C18H20CuN2O10S2 (P-1) / r2SCAN+rVV10 / Cu quadrupolar coupling magnitude 16.7 MHz / highest Cu NQR frequency 9.35 MHz / sulfur electric field gradient (V_zz) -20.6 ×10²¹ V/m² / sulfur electric field gradient (EFG) asymmetry parameter 0.43 / S quadrupolar coupling magnitude 34.6 MHz / highest S NQR frequency 17.8 MHz